HSE06 gives the Ca_Al–Va_Al pair in alpha-Al2O3 [R-3c, #167] (charge -3, spin 1/2, about C1 symmetry, nucleus: Ca with 6 O at 2.07 to 2.35 Å, part of the defect, 2.07 Å from the atom with the most spin) (remark: the isotropic part lacks core polarization) an isotropic ⁴³Ca hyperfine coupling a of -16.4 MHz and an anisotropic ⁴³Ca hyperfine constant b (A∥ = a + 2b) of -4.10 MHz.
r²SCAN+rVV10 predicts that the ligand transfer F* + Zn(CH3)2 → CH3* + ZnF(CH3), which hands CH3 to a top Zr atom (originally bonded to 6 F) on β-ZrF4(100) slab (surface area of 1.54 nm² per cell) (remark: the saddle covers only part of the step; the saddle may be that of another motion) has a carbon-zirconium distance in the transition-state geometry, for the bond that forms of 2.48 Å, a zinc-fluorine distance in the transition-state geometry, for the bond that forms of 2.14 Å, an interatomic Zn-C distance in the activated complex (bond cleaved by the reaction) of 2.06 Å, an interatomic F-Zr distance in the activated complex (bond cleaved by the reaction) of 1.97 Å and a ν_imag of the transition state (lower bound) of 28 cm^-1.
PBEsol gives Si replacing Co at the coincidence heterointerface of CoSi(001) in the B20 structure and the Ti-terminated (111) face of TiN (interface area per antisite atom 1.15 nm², commensurate at 6:15 surface cells, 0° twist, TiN strains 1.5% / -2.4%) (remark: not checked against measurements; an idealized interface, with no sites tried inside the TiN; the interface was relaxed in a higher electronic state) a min E_seg vs. substitutional solute in bulk CoSi (E_seg < 0: segregation favored) of -1.74 eV.
HSE06 on r²SCAN geometries predicts that an O atom (neighbours Ga at 1.85 Å (which has 5 O), Ga at 1.88 Å (5 O), Ga at 1.94 Å (4 O); 2.62 Å from the defect) at an O vacancy (charge 0; the missing O was bonded to 3 Ga; nearest metals Ga at 1.5 Å, Ga at 1.6 Å, Ga at 2.1 Å, Ga at 3.3 Å and Ga at 3.4 Å) in non-crystalline In-Ga oxide of metal composition In:Ga = 1:5 (remark: such values missed their lab check; a learned potential made the glass) has a ¹⁷O QCC (C_Q) of 6.20 MHz and an EFG tensor asymmetry of 0.39.
binary-encounter-Bethe (BEB) theory on G0W0 levels//ωB97X-D3(BJ) gives gaseous Te(OH)(OiPr) (name: hydroxo(isopropoxo)tellurium) (remark: not checked against measurements) a Maxwellian electron-impact ionization rate coefficient at T_e = 2 eV of 7.1e-16 m³/s, a Maxwellian electron-impact ionization rate coefficient at T_e = 3 eV of 4.7e-15 m³/s, a Maxwellian electron-impact ionization rate coefficient at T_e = 5 eV of 2.6e-14 m³/s and a Maxwellian electron-impact ionization rate coefficient at T_e = 10 eV of 1.3e-13 m³/s.
HSE06 predicts that interstitial Be in BN [F-43m] (in the lowest form on its migration path) (remark: not checked against measurements) has a defect relaxation volume in charge state +2 at E_F = E_VBM of 6.5 Å3 and a defect relaxation volume in charge state +2 at E_F = E_CBM of 7.5 Å3.
HISS gives an interfacial O-vacancy–NH complex at the monoclinic HfO2(001)/amorphous SiO2 interface (at a depth of 0.2 Å in monoclinic HfO2 from interface 1) (remark: one site in one model; the defect moves or rebonds away from this site; not checked against measurements) an E_b (positive if bound) relative to an isolated NH radical at fixed charge +2 of -0.45 eV, a binding energy (positive if bound) relative to a free NH radical (Fermi level at the VBM of monoclinic HfO2) of -0.45 eV and a binding energy (positive if bound) relative to a free NH radical (Fermi level at mid-gap of monoclinic HfO2) of 2.95 eV.
r²SCAN with HSE06 band edges gives the Pt_Mg defect in Al2MgO4 spinel an E_ZPL (electron capture, initial charge +1) of 4.07 eV, a Franck-Condon shift d_FC for capture of an electron by a center of charge +1 of 1.03 eV, a mean phonon energy ħω for electron capture at q = +1 of 86 meV, a lower limit of the Huang-Rhys parameter for electron capture at q = +1 of 12.0, a classical electron capture barrier ΔE_b (initial charge +1) of 2.24 eV and a FWHM at 300 K of the luminescence from electron capture by a centre of charge +1 of 0.73 eV.
RPBE on PBEsol geometries predicts that F in an interstitial site at the mixed dislocation with b = (1/2)⟨111⟩ and a 71° angle between line and Burgers vector in cubic Ta [Im-3m, #229] (b = 1/2⟨111⟩, ξ ∥ ⟨111⟩, (110) glide plane, defect repeated periodically every 8.5 Å along the line) (remark: the same calculation in r2SCAN missed its lab check) has a defect–dislocation binding energy, positive for attraction of 0.86 eV.
r²SCAN+rVV10 gives a shorted metal-ferroelectric-metal structure of Pca2_1 HfO2(001) with Mo(110) as top and bottom electrodes (8 cation planes thick, bcc Mo strained to fit the film, abrupt single-domain model, polarization counted from cubic fluorite, with 1/2 N added for each outermost cation at its top interface, polarized toward the top interface, planes counted from the interface that the polarization points away from) (remark: not checked against measurements) an average cation Bader charge in cation layer 7 of 2.65 e and an average cation Bader charge in cation layer 8 of 2.41 e.
PBEsol on rescaled r²SCAN geometries predicts that the Ta-S pair (Ta on Cu's site and S on Cu's site) in Cu [Fm-3m] (108-site supercell) (remark: not checked against measurements; the interaction reaches far, so further shells and periodic images may matter; only an order of magnitude, with no vibrational entropy) has an equilibrium log₁₀[c_pair/(c_1 c_2)] in dilute solution at 100 °C (c_1 and c_2 for unpaired atoms, all concentrations per host atom) of 4.9 and an equilibrium log₁₀[c_pair/(c_1 c_2)] in dilute solution at 400 °C (c_1 and c_2 for unpaired atoms, all concentrations per host atom) of 3.3.
HSE06 gives interstitial O in amorphous InGaZnO4 (mean over 3 sites with 2 Ga + 1 Zn around the defect's anion) (remark: a learned potential made the glass; not checked against measurements; it may sooner change its charge at some sites; a lower hop is often missed) a lowest single-hop barrier (charge -2, the spare oxide ion moves on) of 0.96 eV.
PBEsol gives the band of the O-H stretch of OH bonded to Si (one mode per cell) at the reacting site after the step O-HfCl3* + tBuOH → O-HfCl2(OtBu)* + HCl (earlier: HfCl4 binds at O-H and loses Cl as HCl) on α-cristobalite SiO2(101) surface with 4.9 single silanol groups per nm² (in-plane cell area of 1.6 nm²) (remark: not checked against measurements; the product may have lower forms) an I_IR per cell (E ⊥ surface) of 1.4 km/mol.
r²SCAN+rVV10//rev-vdW-DF2 predicts that the reaction Ni(iPr-amd)* + H* → Ni* + HiPr-amd* on Al-terminated Ni2Al3(10-11) (HiPr-amd: N,N'-diisopropylacetamidine, iPr-amd: N,N'-diisopropylacetamidinate) (remark: the same calculation in rev-vdW-DF2 missed its lab check) has an energy barrier measured from the isolated adsorbed reactants of 1.93 eV.
r2SCAN predicts that an O atom (bonded to 2 Ga and 1 Zn; 1.97 Å from the defect) at an O vacancy holding two H (charge +2; as one H on metal and a hydroxyl; the missing O was bonded to 2 Ga and 1 Zn; nearest metals Ga at 1.9 Å, Ga at 2.2 Å, Zn at 2.6 Å, Ga at 3.0 Å and Ga at 3.6 Å) in amorphous In-Ga-Zn oxide (In:Ga:Zn = 1:4:1) (remark: not checked against measurements; a learned potential made the glass; without the cell's charged background, about 0.2 eV higher per unit of positive charge; with the core hole its sign may differ) has an initial-state O 1s core-level shift (CLS) from the mean O binding energy in the defect-free film of 0.39 eV and a change in the atom's initial-state O 1s binding energy on introducing the defect of 0.42 eV.
RPBE//rev-vdW-DF2 gives the dissociation step *Rh(CH2CHCH2)2 → *Rh(CH2CHCH2) + *CH2CHCH2 on the (100) facet of Rh an E_TS − E_IS, with the adsorbed reactant as initial state of 0.25 eV.
r2SCAN gives an O atom (bonded to 1 In and 2 Zn; to 1 In and 3 Zn without the defect; 3.09 Å from the defect) at an O vacancy (charge +2; the missing O was bonded to 2 In and 2 Zn; nearest metals In at 2.3 Å, In at 2.6 Å, Zn at 2.7 Å, Zn at 3.0 Å and Zn at 3.1 Å) in amorphous oxide with a metal composition of In:Ga:Zn = 2:1:3 (remark: such values missed their lab check; a learned potential made the glass) a ¹⁷O QCC (C_Q) of 5.13 MHz and an EFG tensor asymmetry of 0.72.
r2SCAN predicts that an O vacancy near the Al2O3/In-terminated InP(001) interface (5.8 Å into the amorphous Al2O3 from interface 2, the lower cation-terminated (001) face of InP against Al2O3, at a site bonded to 3 Al) (remark: one site in one model; shallow levels aren't counted; a nearby site is lower; a lower state of another sort isn't counted; a lower structure may be missing) has a q(E_F = E_VBM), InP of 2 e and a stable charge q at the InP conduction-band edge Fermi level position of 0.00 e.
HSE06 predicts that the Si_Al–Ti_Al pair in AlN (charge 0, spin 1, about C1 symmetry, nucleus: Al with 4 N at 1.83 to 1.97 Å, 3.14 Å from the atom with the most spin) (remark: the isotropic part lacks core polarization) has an a_iso(²⁷Al) of 7.42 MHz and a ²⁷Al anisotropic hyperfine constant b (A∥ = a + 2b) of 0.66 MHz.
BEEF-vdW on rev-vdW-DF2 geometries predicts that an ordered monolayer of the carboxylic acid C9H18O2 (R-COOH → RCOO* + H*, R = octyl, H* on a surface anion) on bare hex-La2O3(0001) (remark: not checked against measurements; a small difference, which magnifies errors; at one density or more, includes a rearrangement of the surface) has a reaction energy ΔE_r per molecule inserted into the monolayer (from 2.99 to 3.74 molecules/nm², negative if downhill) of -1.7 eV and a reaction energy ΔE_r per molecule inserted into the monolayer (from 3.74 to 4.99 molecules/nm², negative if downhill) of -0.4 eV.
r²SCAN+rVV10 with HSE06 band edges predicts that Ba on As's site in monoclinic As2Se3 [P21/c] (on the 4e site with 3 Se neighbours at a mean 2.42 Å) (remark: this method missed its lab check) has a highest stable charge state of 1 e and a lowest stable defect charge state of -1 e.
ωB97M-V//ωB97X-D3(BJ) predicts that the ligand-exchange pathway from WH3(O)Cl + SiH4 to WH4(O) + SiH3Cl in the gas phase has an Eckart κ(T) for the highest transition state at T = 100 °C of 1, an Eckart κ(T) for the highest transition state at T = 200 °C of 1, an Eckart κ(T) for the highest transition state at T = 300 °C of 1 and an Eckart κ(T) for the highest transition state at T = 400 °C of 1.
transition-state theory on r²SCAN+rVV10 gives the reaction Si-N + H2S → Si-SH + H-N of one molecule with one Si-N bond in amorphous SiOCN with 11% H (modelled as Si40O40N18C10H14) (at one 1.81 Å bond picked as typical, with the attacked Si bonded to 2 O and 2 N, and the leaving N to 3 Si at angles of 106° and 127° to the bond) (remark: not checked against measurements; the glass is a bond-switching model; may be several orders of magnitude too high; no tunnelling or back reaction) a log10 of the rate constant in s⁻¹ from the pre-reaction complex at 25 °C of -29.1 and a base-10 logarithm of the per-bond reaction rate in s⁻¹ under equilibrium with the gas phase (p = 1 bar, T = 25 °C) of -30.7.
r²SCAN-D4/SMD//B3LYP-D4 gives Si–N bond cleavage by F⁻ in the silicon nitride cluster model SiF3-N(SiH3)2 in aqueous solution (explicit solvation by 2 further H2O, 1 mol dm⁻³ etchant, by an associative mechanism) (remark: this method missed its lab check; no saddle was found, so a constrained structure stands in for it) a first transition-state free energy referenced to the reactants at infinite separation (silicon–fluorine bond formation, 25 °C) of 28.0 kJ/mol.